Relaxed structures from a DFT study of the ligand transfer F* + Si(CH3)4 → CH3* + SiF(CH3)3, which hands CH3 to a top Hf atom (originally bonded to 6 F) on HfF4(-111)

They can include metastable forms and reference structures, such as a clean host or a free molecule. Learned potentials proposed many of the starting structures, and made any amorphous part.

A slab (C4F156H12Hf39Si), relaxed in r2SCAN+rVV10 with the first 69 atoms held:
212
Lattice="12.5099 0 0 -5.5877 14.193 0 0 0 32.5" pbc="T T F"
F 2.806 2.562 6
F 9.289 7.303 6.003
F 3.25 12.025 6.001
F 7.399 2.317 6.46
F 1.357 7.042 6.458
F 7.832 11.774 6.458
F 9.179 4.508 6.99
F 3.135 9.234 7.002
F -2.896 13.965 7
Hf 2.873 1.562 7.592
Hf 9.352 6.297 7.591
Hf 3.318 11.026 7.593
F 4.962 1.694 7.654
F -1.068 6.424 7.657
F 5.406 11.157 7.656
F 10.967 2.08 7.878
F 4.935 6.812 7.878
F -1.099 11.543 7.879
F 0.926 1.595 8.066
F 7.404 6.326 8.066
F 1.37 11.058 8.068
Hf 6.797 2.468 8.224
Hf 0.766 7.2 8.225
Hf 7.242 11.93 8.226
F 5.95 4.295 8.403
F -0.084 9.026 8.404
F 6.392 13.757 8.407
F 2.838 3.26 8.813
F 9.318 7.992 8.816
F 3.283 12.723 8.813
F 7.476 0.687 8.967
F 1.449 5.42 8.967
F 7.925 10.15 8.967
F 8.323 3.148 9.326
F 2.291 7.88 9.329
F -3.742 12.61 9.329
F 3.163 0.768 9.55
Hf 11.789 1.54 9.489
F 9.638 5.498 9.549
Hf 5.758 6.271 9.489
Hf -0.275 11.001 9.49
F 3.607 10.232 9.551
F 9.937 0.584 9.859
F 3.909 5.311 9.859
F -2.126 10.045 9.86
F 5.786 2.323 10.029
F 0.604 3.093 10.028
F -0.245 7.053 10.029
F 7.082 7.824 10.027
F 6.231 11.78 10.029
F 1.05 12.554 10.03
F 10.603 3.17 10.136
F 4.571 7.9 10.135
F -1.461 12.632 10.136
F 0.861 0.434 10.394
F 7.336 5.162 10.395
F 1.303 9.893 10.395
Hf 2.266 4.192 10.596
Hf 8.743 8.924 10.597
Hf 2.71 13.655 10.597
F 3.833 2.986 11.087
Hf 9.09 4.203 11.057
F -2.197 7.72 11.088
Hf 3.058 8.934 11.057
F 4.281 12.452 11.087
Hf -2.975 13.665 11.057
F 6.87 0.623 11.476
F 0.838 5.354 11.476
F 7.316 10.086 11.477
F 11.543 1.486 11.617
F 5.51 6.218 11.618
F -0.521 10.949 11.617
F 4.4 0.501 11.699
F -1.634 5.233 11.698
F 4.844 9.963 11.698
F 7.497 3.024 11.784
F 1.466 7.754 11.785
F -4.567 12.486 11.784
Hf 5.532 2.192 12.041
Hf -0.5 6.922 12.04
Hf 5.976 11.654 12.04
F 9.229 0.401 12.24
F 3.197 5.132 12.24
F -2.834 9.862 12.239
F 1.705 3.046 12.296
F 8.183 7.777 12.298
F 2.153 12.508 12.298
F 9.871 3.011 12.583
F 3.84 7.742 12.584
F -2.192 12.473 12.583
F 2.078 0.616 12.65
F 8.553 5.345 12.651
F 2.523 10.076 12.652
F 5.464 4.085 12.856
F -0.567 8.816 12.854
F 5.91 13.546 12.853
F 3.924 2.245 13.424
F -2.109 6.976 13.423
F 4.371 11.706 13.425
Hf 10.634 1.263 13.453
Hf 4.601 5.994 13.455
Hf -1.428 10.725 13.451
F 0.117 1.551 13.841
F 6.301 1.582 13.818
F 0.27 6.313 13.816
F 6.593 6.283 13.843
F 0.563 11.015 13.84
F 6.747 11.041 13.814
Hf 2.056 2.111 14.176
Hf 8.533 6.838 14.175
Hf 2.502 11.57 14.178
F 8.717 1.536 14.317
F 2.687 6.268 14.318
F -3.344 10.996 14.313
F 1.404 4.042 14.512
F 7.878 8.769 14.52
F 1.849 13.501 14.52
F 10.743 2.781 14.934
F 4.71 7.513 14.939
F -1.322 12.242 14.936
F 2.69 0.234 14.99
F 9.17 4.965 14.993
F 3.136 9.696 14.997
F 10.752 0.115 15.169
F 4.72 4.849 15.176
F -1.301 9.579 15.172
Hf 7.215 1.143 15.642
Hf 1.185 5.872 15.641
Hf 7.662 10.604 15.634
F 3.466 2.508 15.736
F -2.562 7.237 15.733
F 3.908 11.972 15.737
F 5.324 0.176 15.775
F -0.707 4.91 15.772
F 5.763 9.646 15.775
F 1.034 2.091 16.007
F 7.515 6.814 16.01
F 1.473 11.546 16.01
F 6.017 2.728 16.106
F -0.007 7.465 16.096
F 6.468 12.19 16.097
F 8.7 0.021 16.449
F 2.662 4.74 16.447
F -3.354 9.481 16.441
F 8.61 2.587 16.543
Hf 10.11 3.956 16.517
F 2.583 7.316 16.547
Hf 4.078 8.69 16.524
F -3.455 12.046 16.541
Hf -1.961 13.42 16.515
Hf 4.381 3.823 17.121
Hf -1.646 8.549 17.104
Hf 4.828 13.287 17.115
F 12.15 0.197 17.347
F 11.389 2.591 17.426
F 6.12 4.927 17.357
F 5.367 7.331 17.432
F 0.084 9.659 17.367
F -0.679 12.059 17.435
F 2.103 0.239 17.461
F 8.588 4.969 17.467
F 2.555 9.707 17.466
F 6.871 0.882 17.638
F 0.841 5.616 17.634
F 7.323 10.325 17.621
F 4.368 0.174 18.141
Hf 0.785 1.806 18.061
F 2.609 2.711 18.082
F -1.652 4.896 18.143
Hf 7.269 6.535 18.065
F 9.092 7.441 18.075
Hf 1.23 11.274 18.064
F 3.04 12.187 18.077
F 4.821 9.627 18.166
F 9.982 0.244 18.563
F 5.178 2.581 18.63
F 3.944 4.987 18.554
F -0.846 7.299 18.603
F -2.09 9.687 18.565
F 5.598 12.02 18.598
F 0.409 3.581 19.201
F 6.905 8.319 19.201
F 0.855 13.044 19.216
Hf 5.886 0.823 19.48
Hf -0.13 5.558 19.482
Hf 6.364 10.297 19.471
F 0.748 0.937 19.72
F 7.238 5.668 19.725
F 1.228 10.407 19.727
F 7.803 11.247 20.217
F 1.424 6.15 20.349
F 7.381 1.539 20.36
H -1.649 11.212 20.416
H -3.417 8.785 20.554
H -0.348 8.451 20.678
F 4.666 0.605 20.894
F -1.364 5.297 20.88
F 5.203 10.084 20.936
C -1.615 11.285 21.505
C -3.42 8.784 21.647
C -0.41 8.489 21.769
H -0.649 11.708 21.793
H -2.395 11.984 21.815
H 9.011 7.747 21.981
H 8.204 9.318 22.003
H 0.552 8.864 22.123
H -0.543 7.477 22.16
Si -1.841 9.59 22.271
C -1.905 9.742 24.134
H -2.736 10.376 24.45
H -0.986 10.184 24.525
H -2.032 8.767 24.611

A slab (C4F156H12Hf39Si), relaxed in r2SCAN+rVV10 with the first 69 atoms held:
212
Lattice="12.5099 0 0 -5.5877 14.193 0 0 0 32.5" pbc="T T F"
F 2.806 2.562 6
F 9.289 7.303 6.003
F 3.25 12.025 6.001
F 7.399 2.317 6.46
F 1.357 7.042 6.458
F 7.832 11.774 6.458
F 9.179 4.508 6.99
F 3.135 9.234 7.002
F -2.896 13.965 7
Hf 2.873 1.562 7.592
Hf 9.352 6.297 7.591
Hf 3.318 11.026 7.593
F 4.962 1.694 7.654
F -1.068 6.424 7.657
F 5.406 11.157 7.656
F 10.967 2.08 7.878
F 4.935 6.812 7.878
F -1.099 11.543 7.879
F 0.926 1.595 8.066
F 7.404 6.326 8.066
F 1.37 11.058 8.068
Hf 6.797 2.468 8.224
Hf 0.766 7.2 8.225
Hf 7.242 11.93 8.226
F 5.95 4.295 8.403
F -0.084 9.026 8.404
F 6.392 13.757 8.407
F 2.838 3.26 8.813
F 9.318 7.992 8.816
F 3.283 12.723 8.813
F 7.476 0.687 8.967
F 1.449 5.42 8.967
F 7.925 10.15 8.967
F 8.323 3.148 9.326
F 2.291 7.88 9.329
F -3.742 12.61 9.329
F 3.163 0.768 9.55
Hf 11.789 1.54 9.489
F 9.638 5.498 9.549
Hf 5.758 6.271 9.489
Hf -0.275 11.001 9.49
F 3.607 10.232 9.551
F 9.937 0.584 9.859
F 3.909 5.311 9.859
F -2.126 10.045 9.86
F 5.786 2.323 10.029
F 0.604 3.093 10.028
F -0.245 7.053 10.029
F 7.082 7.824 10.027
F 6.231 11.78 10.029
F 1.05 12.554 10.03
F 10.603 3.17 10.136
F 4.571 7.9 10.135
F -1.461 12.632 10.136
F 0.861 0.434 10.394
F 7.336 5.162 10.395
F 1.303 9.893 10.395
Hf 2.266 4.192 10.596
Hf 8.743 8.924 10.597
Hf 2.71 13.655 10.597
F 3.833 2.986 11.087
Hf 9.09 4.203 11.057
F -2.197 7.72 11.088
Hf 3.058 8.934 11.057
F 4.281 12.452 11.087
Hf -2.975 13.665 11.057
F 6.87 0.623 11.476
F 0.838 5.354 11.476
F 7.316 10.086 11.477
F 11.544 1.485 11.617
F 5.512 6.219 11.616
F -0.522 10.948 11.619
F 4.399 0.501 11.699
F -1.633 5.233 11.698
F 4.845 9.963 11.7
F 7.499 3.023 11.784
F 1.464 7.755 11.785
F -4.568 12.487 11.784
Hf 5.532 2.191 12.039
Hf -0.5 6.923 12.04
Hf 5.977 11.653 12.041
F 9.23 0.401 12.24
F 3.197 5.131 12.238
F -2.836 9.863 12.242
F 1.706 3.043 12.296
F 8.182 7.775 12.294
F 2.15 12.508 12.296
F 9.873 3.011 12.582
F 3.838 7.742 12.582
F 2.521 10.08 12.648
F -2.193 12.473 12.586
F 2.079 0.612 12.654
F 8.555 5.346 12.65
F 5.466 4.085 12.85
F -0.568 8.816 12.858
F 5.91 13.546 12.856
F 3.925 2.246 13.424
Hf 4.601 5.993 13.45
F -2.109 6.977 13.424
F 4.369 11.707 13.423
Hf 10.636 1.262 13.453
Hf -1.431 10.725 13.456
F 0.118 1.547 13.845
F 6.3 1.574 13.811
F 0.268 6.313 13.817
F 6.594 6.279 13.842
F 0.562 11.012 13.846
F 6.747 11.047 13.82
Hf 2.058 2.107 14.177
Hf 8.533 6.841 14.174
Hf 2.501 11.574 14.176
F 8.719 1.539 14.314
F 2.684 6.267 14.314
F -3.346 10.999 14.321
F 1.401 4.037 14.514
F 7.885 8.773 14.512
F 1.85 13.504 14.512
F 10.746 2.781 14.935
F 4.711 7.511 14.931
F -1.321 12.241 14.944
F 2.695 0.233 15
F 9.168 4.965 14.992
F 3.137 9.696 14.984
F 10.748 0.117 15.174
F 4.712 4.846 15.165
F -1.314 9.578 15.177
Hf 7.217 1.145 15.635
Hf 1.183 5.87 15.639
Hf 7.661 10.604 15.645
F 3.468 2.505 15.737
F -2.563 7.234 15.737
F 3.913 11.969 15.734
F 5.329 0.176 15.779
F -0.708 4.911 15.772
F 5.775 9.636 15.775
F 1.038 2.084 16.012
F 7.512 6.824 16.006
F 1.48 11.555 16.013
F 6.025 2.738 16.079
F -0.006 7.464 16.104
F 6.465 12.19 16.107
F 8.69 0.006 16.449
F 2.659 4.737 16.445
F 8.619 2.581 16.541
Hf 10.107 3.957 16.515
F 2.583 7.308 16.543
Hf 4.069 8.687 16.508
F -3.372 9.469 16.45
Hf -1.954 13.42 16.527
F -3.448 12.043 16.551
Hf 4.385 3.824 17.11
Hf -1.651 8.547 17.116
Hf 4.826 13.285 17.119
F 6.115 4.939 17.33
F 12.149 0.201 17.352
F 11.399 2.604 17.432
F 5.359 7.337 17.429
F 0.071 9.672 17.371
F 2.539 9.697 17.449
F -0.666 12.071 17.443
F 2.109 0.234 17.475
F 8.579 4.964 17.463
F 6.879 0.914 17.628
F 0.842 5.613 17.635
F 7.32 10.351 17.645
F 4.383 0.187 18.149
Hf 0.79 1.806 18.065
F 2.612 2.71 18.084
F -1.661 4.907 18.139
Hf 7.26 6.534 18.058
F 9.082 7.432 18.082
F 4.805 9.644 18.13
Hf 1.234 11.275 18.068
F 3.063 12.168 18.079
F 3.948 4.983 18.55
F 9.975 0.25 18.557
F 5.207 2.598 18.602
F -0.847 7.309 18.621
F -2.111 9.679 18.568
F 5.629 12.046 18.63
F 0.418 3.583 19.217
F 6.884 8.312 19.213
F 0.888 13.07 19.208
Hf 5.913 0.849 19.473
Hf -0.137 5.557 19.476
Hf 6.316 10.28 19.473
F 0.754 0.93 19.722
F 7.21 5.658 19.713
F 1.252 10.401 19.725
F 7.442 1.539 20.311
H -1.906 12.857 20.304
F 1.353 6.278 20.36
F 7.795 10.978 20.401
H -2.22 11.13 20.468
F 4.677 0.872 20.894
F -1.376 5.36 20.876
F 5.067 10.069 20.862
H -0.643 11.768 20.932
C -1.716 11.979 20.928
H -4.632 13.004 22.044
H 2.035 0.195 22.204
C -3.819 13.423 22.641
Si -2.338 12.283 22.68
H -3.607 10.159 22.88
H -0.688 14.042 23.29
C -2.804 10.638 23.444
H -1.953 9.954 23.459
H -4.202 13.606 23.648
H -0.084 12.438 23.724
C -0.976 13.07 23.696
H -3.147 10.76 24.474
H -1.298 13.228 24.729

A slab (C4F156H12Hf39Si), relaxed in r2SCAN+rVV10 with the first 69 atoms held:
212
Lattice="12.5099 0 0 -5.5877 14.193 0 0 0 32.5" pbc="T T F"
F 2.806 2.562 6
F 9.289 7.303 6.003
F 3.25 12.025 6.001
F 7.399 2.317 6.46
F 1.357 7.042 6.458
F 7.832 11.774 6.458
F 9.179 4.508 6.99
F 3.135 9.234 7.002
F -2.896 13.965 7
Hf 2.873 1.562 7.592
Hf 9.352 6.297 7.591
Hf 3.318 11.026 7.593
F 4.962 1.694 7.654
F -1.068 6.424 7.657
F 5.406 11.157 7.656
F 10.967 2.08 7.878
F 4.935 6.812 7.878
F -1.099 11.543 7.879
F 0.926 1.595 8.066
F 7.404 6.326 8.066
F 1.37 11.058 8.068
Hf 6.797 2.468 8.224
Hf 0.766 7.2 8.225
Hf 7.242 11.93 8.226
F 5.95 4.295 8.403
F -0.084 9.026 8.404
F 6.392 13.757 8.407
F 2.838 3.26 8.813
F 9.318 7.992 8.816
F 3.283 12.723 8.813
F 7.476 0.687 8.967
F 1.449 5.42 8.967
F 7.925 10.15 8.967
F 8.323 3.148 9.326
F 2.291 7.88 9.329
F -3.742 12.61 9.329
F 3.163 0.768 9.55
Hf 11.789 1.54 9.489
F 9.638 5.498 9.549
Hf 5.758 6.271 9.489
Hf -0.275 11.001 9.49
F 3.607 10.232 9.551
F 9.937 0.584 9.859
F 3.909 5.311 9.859
F -2.126 10.045 9.86
F 5.786 2.323 10.029
F 0.604 3.093 10.028
F -0.245 7.053 10.029
F 7.082 7.824 10.027
F 6.231 11.78 10.029
F 1.05 12.554 10.03
F 10.603 3.17 10.136
F 4.571 7.9 10.135
F -1.461 12.632 10.136
F 0.861 0.434 10.394
F 7.336 5.162 10.395
F 1.303 9.893 10.395
Hf 2.266 4.192 10.596
Hf 8.743 8.924 10.597
Hf 2.71 13.655 10.597
F 3.833 2.986 11.087
Hf 9.09 4.203 11.057
F -2.197 7.72 11.088
Hf 3.058 8.934 11.057
F 4.281 12.452 11.087
Hf -2.975 13.665 11.057
F 6.87 0.623 11.476
F 0.838 5.354 11.476
F 7.316 10.086 11.477
F 11.543 1.486 11.617
F 5.51 6.218 11.618
F -0.521 10.948 11.618
F 4.4 0.5 11.699
F -1.634 5.233 11.698
F 4.844 9.963 11.699
F 7.498 3.023 11.784
F 1.464 7.756 11.786
F -4.567 12.487 11.784
Hf 5.532 2.191 12.04
Hf -0.5 6.922 12.041
Hf 5.977 11.654 12.04
F 9.23 0.401 12.24
F 3.196 5.131 12.24
F -2.835 9.863 12.241
F 1.705 3.044 12.295
F 8.182 7.775 12.295
F 2.151 12.51 12.298
F 9.872 3.011 12.583
F 3.837 7.741 12.583
F 2.522 10.079 12.649
F -2.193 12.473 12.584
F 2.078 0.613 12.652
F 8.555 5.345 12.651
F 5.464 4.084 12.854
F -0.568 8.816 12.859
F 5.91 13.546 12.855
F 3.924 2.244 13.423
F -2.109 6.976 13.424
F 4.37 11.706 13.423
Hf 10.635 1.263 13.453
Hf 4.601 5.992 13.453
Hf -1.429 10.726 13.453
F 0.117 1.549 13.844
F 6.301 1.581 13.817
F 0.268 6.309 13.816
F 6.594 6.277 13.844
F 0.562 11.015 13.844
F 6.747 11.047 13.817
Hf 2.056 2.11 14.176
Hf 8.532 6.839 14.174
Hf 2.502 11.573 14.176
F 8.718 1.536 14.317
F 2.685 6.268 14.319
F -3.346 10.998 14.317
F 1.404 4.04 14.512
F 7.877 8.771 14.511
F 1.847 13.502 14.519
F 10.743 2.781 14.936
F 4.713 7.51 14.934
F -1.323 12.243 14.939
F 2.69 0.233 14.996
F 9.168 4.966 14.993
F 3.138 9.696 14.988
F 10.751 0.116 15.171
F 4.714 4.846 15.172
F -1.308 9.584 15.177
Hf 7.215 1.143 15.641
Hf 1.182 5.871 15.642
Hf 7.66 10.603 15.637
F 3.467 2.506 15.735
F -2.563 7.235 15.736
F 3.911 11.973 15.734
F 5.324 0.178 15.78
F -0.707 4.91 15.774
F 5.768 9.642 15.772
F 1.034 2.092 16.01
F 7.513 6.82 16.008
F 1.479 11.549 16.012
F 6.018 2.73 16.102
F -0.002 7.471 16.09
F 6.467 12.191 16.104
F 2.657 4.735 16.45
F -3.371 9.469 16.439
F 8.698 0.015 16.451
F 8.611 2.585 16.542
Hf 10.107 3.957 16.517
F 2.588 7.308 16.547
Hf 4.074 8.687 16.513
F -3.451 12.041 16.548
Hf -1.959 13.419 16.521
Hf 4.379 3.82 17.12
Hf -1.65 8.554 17.105
Hf 4.829 13.287 17.117
F 12.147 0.205 17.349
F 6.113 4.931 17.349
F 11.389 2.598 17.431
F 5.367 7.337 17.432
F 0.08 9.663 17.372
F -0.67 12.063 17.438
F 2.103 0.237 17.467
F 8.579 4.968 17.465
F 2.548 9.698 17.453
F 6.873 0.888 17.635
F 0.84 5.622 17.638
F 7.319 10.337 17.631
Hf 0.787 1.813 18.062
F 2.619 2.705 18.083
F -1.661 4.904 18.14
Hf 7.263 6.535 18.062
F 9.081 7.441 18.082
F 4.813 9.636 18.144
Hf 1.237 11.27 18.063
F 3.06 12.17 18.076
F 4.371 0.171 18.151
F 9.977 0.241 18.565
F 5.186 2.582 18.628
F 3.943 4.987 18.553
F -0.856 7.3 18.588
F -2.105 9.698 18.554
F 5.631 12.041 18.621
F 0.429 3.597 19.189
F 6.896 8.315 19.222
F 0.878 13.048 19.209
Hf 5.896 0.826 19.479
Hf -0.143 5.568 19.484
Hf 6.338 10.287 19.47
F 0.745 0.941 19.72
F 7.225 5.666 19.722
F 1.263 10.394 19.722
F 7.398 1.546 20.343
F 7.842 11.015 20.332
F 1.374 6.233 20.366
H -2.056 11.298 20.456
H -1.795 8.241 20.798
F 4.687 0.638 20.906
F -1.351 5.201 20.877
F 5.125 10.085 20.894
H -0.073 8.602 21.061
H -0.463 11.727 21.115
C -1.497 11.488 21.374
C -1.037 8.456 21.555
H -1.931 12.365 21.859
H -0.963 7.595 22.224
H 8.545 9.518 22.401
Si -1.531 9.998 22.51
C -3.252 9.741 23.198
H 0.695 10.402 23.533
H -3.611 10.632 23.718
H -3.275 8.91 23.907
C -0.321 10.271 23.911
H -0.577 11.163 24.487
H -0.311 9.424 24.601

A slab (CF155H3Hf39), relaxed in r2SCAN+rVV10 with the first 69 atoms held:
198
Lattice="12.5099 0 0 -5.5877 14.193 0 0 0 32.5" pbc="T T F"
F 2.806 2.562 6
F 9.289 7.303 6.003
F 3.25 12.025 6.001
F 7.399 2.317 6.46
F 1.357 7.042 6.458
F 7.832 11.774 6.458
F 9.179 4.508 6.99
F 3.135 9.234 7.002
F -2.896 13.965 7
Hf 2.873 1.562 7.592
Hf 9.352 6.297 7.591
Hf 3.318 11.026 7.593
F 4.962 1.694 7.654
F -1.068 6.424 7.657
F 5.406 11.157 7.656
F 10.967 2.08 7.878
F 4.935 6.812 7.878
F -1.099 11.543 7.879
F 0.926 1.595 8.066
F 7.404 6.326 8.066
F 1.37 11.058 8.068
Hf 6.797 2.468 8.224
Hf 0.766 7.2 8.225
Hf 7.242 11.93 8.226
F 5.95 4.295 8.403
F -0.084 9.026 8.404
F 6.392 13.757 8.407
F 2.838 3.26 8.813
F 9.318 7.992 8.816
F 3.283 12.723 8.813
F 7.476 0.687 8.967
F 1.449 5.42 8.967
F 7.925 10.15 8.967
F 8.323 3.148 9.326
F 2.291 7.88 9.329
F -3.742 12.61 9.329
F 3.163 0.768 9.55
Hf 11.789 1.54 9.489
F 9.638 5.498 9.549
Hf 5.758 6.271 9.489
Hf -0.275 11.001 9.49
F 3.607 10.232 9.551
F 9.937 0.584 9.859
F 3.909 5.311 9.859
F -2.126 10.045 9.86
F 5.786 2.323 10.029
F 0.604 3.093 10.028
F -0.245 7.053 10.029
F 7.082 7.824 10.027
F 6.231 11.78 10.029
F 1.05 12.554 10.03
F 10.603 3.17 10.136
F 4.571 7.9 10.135
F -1.461 12.632 10.136
F 0.861 0.434 10.394
F 7.336 5.162 10.395
F 1.303 9.893 10.395
Hf 2.266 4.192 10.596
Hf 8.743 8.924 10.597
Hf 2.71 13.655 10.597
F 3.833 2.986 11.087
Hf 9.09 4.203 11.057
F -2.197 7.72 11.088
Hf 3.058 8.934 11.057
F 4.281 12.452 11.087
Hf -2.975 13.665 11.057
F 6.87 0.623 11.476
F 0.838 5.354 11.476
F 7.316 10.086 11.477
F 11.543 1.485 11.617
F 5.512 6.22 11.618
F -0.522 10.95 11.618
F 4.4 0.501 11.701
F -1.633 5.233 11.699
F 4.845 9.963 11.699
F 7.499 3.022 11.784
F 1.467 7.753 11.784
F -4.567 12.488 11.783
Hf 5.532 2.192 12.04
Hf -0.5 6.922 12.04
Hf 5.977 11.654 12.04
F 9.228 0.401 12.242
F 3.198 5.132 12.238
F -2.837 9.862 12.241
F 1.704 3.047 12.298
F 8.182 7.775 12.294
F 2.149 12.507 12.294
F 9.873 3.011 12.584
F 8.556 5.346 12.649
F 3.839 7.743 12.585
F 2.522 10.08 12.647
F -2.194 12.474 12.585
F 2.078 0.617 12.65
F 5.466 4.085 12.849
F -0.566 8.816 12.848
F 5.91 13.547 12.854
F 3.925 2.248 13.426
F -2.107 6.977 13.426
F 4.37 11.707 13.424
Hf 10.634 1.262 13.454
Hf 4.603 5.993 13.453
Hf -1.431 10.723 13.453
F 0.117 1.549 13.844
F 6.302 1.585 13.819
F 0.27 6.317 13.819
F 6.597 6.277 13.844
F 0.562 11.01 13.843
F 6.752 11.051 13.814
Hf 2.056 2.111 14.176
Hf 8.534 6.84 14.174
Hf 2.5 11.576 14.173
F 8.718 1.542 14.319
F 2.685 6.264 14.315
F -3.345 11.003 14.321
F 1.403 4.04 14.519
F 7.897 8.774 14.511
F 1.856 13.509 14.508
F 10.744 2.781 14.938
F 4.712 7.502 14.938
F -1.319 12.239 14.94
F 2.692 0.233 14.99
F 9.164 4.964 14.99
F 3.126 9.699 14.988
F 10.744 0.112 15.17
F 4.717 4.839 15.166
F -1.318 9.566 15.161
Hf 7.218 1.142 15.641
Hf 1.185 5.874 15.641
Hf 7.658 10.6 15.638
F 3.466 2.504 15.741
F -2.567 7.232 15.741
F 5.773 9.632 15.74
F 3.909 11.966 15.736
F 5.334 0.171 15.774
F -0.709 4.911 15.773
F 1.034 2.086 16.01
F 7.509 6.83 16.009
F 1.473 11.566 16.007
F 6.021 2.729 16.106
F -0.014 7.458 16.108
F 6.465 12.189 16.101
F 2.667 4.742 16.449
F 8.692 0.007 16.454
F 8.615 2.584 16.548
Hf 10.104 3.961 16.515
F 2.579 7.312 16.543
Hf 4.071 8.697 16.51
F -3.361 9.48 16.453
Hf -1.959 13.42 16.513
F -3.451 12.044 16.553
Hf 4.383 3.823 17.118
Hf -1.651 8.547 17.116
Hf 4.825 13.274 17.122
F 12.14 0.202 17.346
F 6.109 4.943 17.347
F 0.067 9.673 17.334
F 11.394 2.605 17.433
F 5.363 7.346 17.441
F -0.679 12.066 17.442
F 2.1 0.233 17.465
F 8.577 4.977 17.46
F 2.52 9.69 17.457
F 6.879 0.896 17.641
F 0.842 5.606 17.637
F 7.306 10.328 17.624
F 4.372 0.185 18.131
Hf 0.783 1.803 18.06
F 2.602 2.707 18.084
F -1.664 4.906 18.142
Hf 7.26 6.55 18.062
F 9.085 7.447 18.085
F 4.801 9.675 18.09
Hf 1.229 11.266 18.057
F 3.055 12.162 18.084
F 9.974 0.23 18.569
F 5.183 2.584 18.628
F 3.941 4.969 18.566
F -0.846 7.308 18.623
F -2.082 9.694 18.574
F 5.641 12.046 18.624
F 0.412 3.577 19.222
F 6.901 8.33 19.227
F 0.867 13.051 19.207
Hf 5.894 0.828 19.474
Hf -0.139 5.553 19.476
Hf 6.375 10.31 19.494
F 0.746 0.921 19.717
F 7.221 5.676 19.719
F 1.164 10.398 19.717
H -3.531 11.24 19.859
F 7.37 1.551 20.38
F 1.349 6.272 20.366
C 8.084 11.201 20.488
H -4.647 12.221 20.827
F 4.647 0.597 20.865
F -1.379 5.351 20.876
F 5.159 10.138 20.915
H -4.161 10.626 21.385
